Calculated properties

## CH3N(CH2)CH2CH(CH3)O adsorbed on Ni-terminated δ-Ni2Si(100) (axes b < a < c)
rev-vdW-DF2 results
r(C–O) within the adsorbate: 1.44 angstrom

## CH3N(CH)CH2CH(CH3)O adsorbate on Ni(111)
rev-vdW-DF2 results
r(C–O) within the adsorbate: 1.43 angstrom